DFT results

Cl at an interstitial site in low-density amorphous InGaZnO$_{4}$, ρ = 5.24 g cm⁻³, averaged across sites by HSE06 (relaxed in HSE06) + transition-state theory with r²SCAN prefactors (remark: a learned potential made the glass; not checked against measurements; a lower hop is often missed; one hop doesn't show how mobile it is; leaves out hops that are too fast for the theory, which lowers the mean) → log10(rate/s⁻¹) of the lowest-barrier Cl hop to a new site, q = -1, T = 100 °C 3.0, log10(rate/s⁻¹) of the lowest-barrier Cl hop to a new site, q = -1, T = 250 °C 5.8, log10(rate/s⁻¹) of the lowest-barrier Cl hop to a new site, q = -1, T = 400 °C 7.3
Si$_{3}$N$_{4}$/GaN (polar faces), N vacancy (charge +3; 5.1 Å into the amorphous Si3N4 from the interface at the Ga face (0001) of GaN; nearest its centre are N at 2.6 Å, Si at 2.7 Å and N at 2.8 Å) in a stack by PBEsol on HSE06 geometries (remark: atoms' shifts narrowly missed their lab check; one small model of the interface; includes a wider rearrangement of the stack; a lower structure may be missing) → defect-induced initial-state N 1s binding-energy shift for one atom 3.0 Å from the defect center (highest value among 4 site types at that distance) 1.11 eV, initial-state Si 2p BE shift due to the defect for the atom with the 3rd highest of 3 distinct values 3.0 Å from its center 0.44 eV, change in Si 2p binding energy on introducing the defect (initial-state model, single-atom value, 2nd highest among 3 kinds of site 3.0 Å from the defect centre) 0.93 eV, defect-induced initial-state Si 2p binding-energy shift for one atom 3.0 Å from the defect center (highest value among 3 site types at that distance) 1.53 eV, initial-state ΔBE(N 1s) due to the defect (single atom, lower ΔBE of 2 site types 3.1 Å from defect center) 0.83 eV, defect-induced N 1s BE shift without final-state effects (one atom 3.1 Å from the defect center, higher signed value of the 2 site types there) 0.90 eV
Si$_{3}$N$_{4}$/Si(001) interface, Si atom (bonded to 1 H at 1.61 Å and 3 Si at 2.32 to 2.34 Å; bonded to the added H; 9.1 Å into the Si from the other interface) at interstitial H (charge +1; 8.3 Å into the Si from the interface) in a stack by HSE06 hybrid DFT (remark: one small model of the interface) → ground-state Si partial charge from intrinsic atomic orbitals 0.22 e
CuAl2 (I4/mcm), cleavage on the (100) plane, C16 structure, a cut that shares one atomic plane's atoms between the two sides, with Al outermost on both sides by PBEsol on rescaled r²SCAN geometries (remark: not checked against measurements; this cut was chosen for its relaxed work, and a flat one may break fewer bonds) → unrelaxed cleavage energy (total for both faces) 3.45 J m-2, maximum traction under rigid separation (estimated at the r2SCAN peak-traction opening) 18.9 GPa
reaction MoO2(acac)2* → MoO(acac)2* + O* on Mo(321) precovered with 1.2 acac per nm², 1.67 nm² cell, acac: acetylacetonate by rev-vdW-DF2 (remark: this method missed its lab check on clean surfaces' barriers; the saddle has no imaginary mode on a rigid slab; the clean surface was searched harder than the layer; it binds differently on the clean surface) → transition-state energy relative to that on the clean surface, both referenced to the gas phase 0.90 eV
amorphous InGaZnO_x (In/Ga/Zn molar ratio 2/3/1), In atom (bonded to 6 O; to 5 O without the defect; 2.80 Å from the defect) at interstitial H (charge -1; as a hydroxyl; nearest metals Ga at 2.3 Å, In at 2.8 Å, In at 2.8 Å, In at 2.9 Å and Ga at 2.9 Å) by LAK on r²SCAN geometries (remark: such values missed their lab check, which had only other elements; a learned potential made the glass; metals trap two of the electrons, and in HSE06 such forms are almost never as stable as charge +1; includes a lasting rearrangement of the glass) → ¹¹⁵In quadrupole coupling C_Q (eQV_zz/h) -328 MHz
Si-site Zn near the a-SiO$_{2}$/a-InGaZnO$_{4}$ interface, 1.0 Å from interface 1 in a-SiO$_{2}$, coordinated by 4 O by HSE06 hybrid DFT (remark: one site in one model; includes a wider rearrangement of the stack; involves a charge at which the stack's own anions bond to each other; not converged with the cell's size; this method missed its lab check) → effective correlation energy U (negative for negative-U behavior), charge state +1 1.90 eV, effective correlation energy U (negative for negative-U behavior), charge state 0 -2.36 eV
SiH$_{2}$Cl$_{2}$/C54-TiSi$_{2}$(111) (Si termination, F precoverage 15.4 nm⁻²), slab area 1.36 × 10⁻¹⁴ cm² per cell by RPBE//rev-vdW-DF2 (remark: the same calculation in rev-vdW-DF2 missed its lab check on clean surfaces; the surface itself rearranges; the layer rearranges into a lower form than its reference; may include a further rebuilding of the surface) → surface binding energy of the adsorbate, E$_{b}$ (negative if bound) 0.19 eV
hydroxylated m-HfO$_{2}$(001) (7.6 bridging OH nm⁻²), reaction O-H* + O-Ta(NMe2)4* → (O)2Ta(NMe2)3* + HNMe2 (later ligand exchange; following O-H* + Ta(NMe2)5 → O-Ta(NMe2)4* + HNMe2; the grafted Ta is bonded to two O and one OH of the surface), simulation box cross-sectional area: 1.06 nm2 by rev-vdW-DF2//r²SCAN+rVV10 (remark: r2SCAN+rVV10 missed its lab check on barriers; a higher saddle may lie on the way) → reaction barrier 0.27 eV, reverse energy barrier from the product state before desorption 1.14 eV
In on W's site in amorphous W50Si20N30, mean over sites by r2SCAN meta-GGA (remark: a learned potential made the glass) → electrons lost by In according to Bader charge analysis 0.77 e, Bader atomic volume of In 15.4 Å3, local moment on the In atom 0 μB, d$_{NN}$ of In 2.19 Å
α-cristobalite SiO2(101) with 4.9 single silanols per nm², reaction O-H* + SiMe2Cl2 → O-SiMe2Cl* + HCl (first ligand exchange), 1.63 nm² cell by HSE06-D3(BJ)//r²SCAN+rVV10 with a ωB97M-V cluster correction (remark: r2SCAN+rVV10 missed its lab check on barriers) → intrinsic activation energy (adsorbed state to transition state) 0.91 eV, transition state energy E$_{TS}$ referenced to the non-interacting reactants 0.29 eV, reverse energy barrier from the product state before desorption 0.99 eV, overall kinetic barrier (largest E$_{later}$ − E$_{earlier}$ over all pairs of states, counting desorption) 0.91 eV
β-Si$_{3}$N$_{4}$(0001) with surface densities of 6.0 nm⁻² for NH$_{2}$ and 6.0 nm⁻² for NH, band of the rock of CH3 bonded to C (mixed with the rock of CH2 bonded to C and Ru; the lower in wavenumber of 2 such; 2 modes per cell) at the reacting site after the step Ru(dmbd)(CO)3 → Ru(dmbd)(CO)2* + CO (dmbd = 2,3-dimethylbutadiene), computational cell 1.5 nm² in area by rev-vdW-DF2 (remark: such values missed their lab check in r2SCAN+rVV10; the product may have lower forms) → intensity-weighted mean harmonic frequency 971 cm⁻¹
uncoated NiAl(110) substrate, ordered monolayer of the phosphonic acid C6H7O3P (R-PO(OH)2 → RPO3H* + ½ H2, R = phenyl) by rev-vdW-DF2 (remark: this kind of calculation missed its lab check) → surface coverage giving the lowest energy per molecule, out of 3.46 and 4.33 3.46 molecules/nm²
bare Cu(111) slab, N atom (bonded to 2 C and Si, and to Cu of the surface) of intact adsorbed SiH2(NMe2)2, areal coverage of 1.14 per square nanometer by r²SCAN+rVV10 → internuclear distance of the nitrogen-carbon bond 1.47 Å, internuclear distance of the nitrogen-silicon bond 1.79 Å, nitrogen–copper bond distance to the surface 2.22 Å, vertical distance above the highest heavy atom of the adsorbate-free surface 2.3 Å
amorphous In-Ga oxide (In:Ga = 3:1), O atom (of a hydroxyl; neighbours Ga at 2.08 Å (which has 6 O), In at 2.14 Å (5 O), Ga at 2.16 Å (5 O); H at 0.992 Å; 0.99 Å from the defect) at interstitial H (charge +1; as a hydroxyl; nearest metals In at 2.6 Å, Ga at 2.6 Å, Ga at 2.7 Å, In at 2.9 Å and In at 2.9 Å) by r²SCAN ΔSCF (remark: a learned potential made the glass; without the cell's charged background, about 0.2 eV higher per unit of positive charge) → O 1s core-level binding energy shift relative to the O average in the defect-free film 1.69 eV
aluminium nitride, Li$_{\mathrm{Al}}$, charge -1, spin 1/2, about C3v symmetry, nucleus: Al with 4 N at 1.87 to 1.91 Å, 1.89 Å from the atom with the most spin, mean of 3 alike by r²SCAN on HSE06 geometries → ²⁷Al nuclear quadrupole coupling constant (NQCC) 5.30 MHz, net unpaired spin inside the atomic Voronoi polyhedron -0.004 electrons
reaction [Bi(C$_{6}$H$_{6}$O$_{7}$)(H$_{2}$O)$_{5}$]⁺ ⇌ [Bi(C$_{6}$H$_{5}$O$_{7}$)(H$_{2}$O)$_{4}$] + H$_{2}$O + H⁺ in aqueous solution, ligand, in any protonation state: citrate by LC-ωPBE-D3(BJ)/SMD//B3LYP-D4 with no outer waters and a literature proton hydration energy (remark: the same calculation in ωB97M-V/SMD missed its lab check; the method's mean absolute error on like measurements is 4.1 log units) → pK_a at 25 °C -2.9
Ir(111), with a quarter layer of O in fcc hollows (2×2), band of the skeletal bend at CH bonded to two C and Ir (the 4th highest in wavenumber of 4 such; 2 modes per cell) at the reacting site after the step RuCp2 → Ru(C5H5)* + C5H5*, computational cell 1.0 nm² in area by rev-vdW-DF2 (remark: not checked against measurements; the product may have lower forms) → out-of-plane IR intensity per cell 0.0 km/mol
N in-diffusion at the Al-terminated (110) surface of γ-TiAl, indices of the four-atom cell, 1.5 N atoms/nm², from its most stable site on the surface to that up to 2.15 Å deep by r²SCAN+rVV10 on rescaled rev-vdW-DF2 geometries (remark: not checked against measurements; the slab may have a lower magnetic state) → zero-point-exclusive overall barrier height 1.79 eV
zinc-blende AlAs (F-43m), Be on Al's site next to Si on Al's site, charge 0, atom: Be with 4 As at 2.29 to 2.35 Å, part of the defect by r²SCAN ΔSCF (remark: such values missed their lab check, which had only other elements; one k-point can split like atoms by about 0.3 eV; functionals differ on Be's initial-state shifts) → Be 1s initial-state CLS vs. Be_Al (q = -1) 0.36 eV
TaN(100) (cubic, clean, distorted), C atom (bonded to H, 2 C and Pt) of intact adsorbed Pt(MeCp)Me3, areal coverage of 0.65 per square nanometer by r²SCAN on r²SCAN+rVV10 geometries (remark: the thin slab distorts; the surface is metastable, as it has a lower form; partly dissociated, with a bond stretched by over 18%) → Bader atomic charge q(C) in the electronic ground state -0.20 e, Bader charge on C in the core-hole state, including the charge of the hole -1.24 e, adsorbate Bader electron gain in the core-hole state (overstates charge transfer) 0.66
zinc monoxide, vacancy-assisted diffusion of substitutional cadmium on zinc sites, path: the lowest for long-range travel, charge -2 by HSE06 hybrid DFT (remark: not checked against measurements) → migration barrier E$_{m}$ 1.15 eV
tin interstitial in amorphous Ti$_{37}$Al$_{27}$C$_{36}$, optimized from starting points in the largest free-volume pockets, avg. over sites by RPBE on r²SCAN geometries (remark: the same calculation in r2SCAN missed its lab check; a learned potential made the glass; other atoms move most in some hops; an estimate, as the glass settled further at some sites; some hops don't start from their lowest state; single hops understate the barrier to diffusion) → insertion energy at the transition state of the easiest hop, with respect to bulk Sn 2.59 eV
protolysis transition state (MoI4 + (CH3)2NNH2 → Mo(CH3N(CH3)NH)I3 + HI, gas phase), along the triplet reaction coordinate by ωB97X-D3(BJ) → imaginary-mode wavenumber (magnitude) 21 cm⁻¹, Σq_Hirshfeld (atoms of reactant 1) -0.42 e, spin density summed over the first reactant's atoms 1.94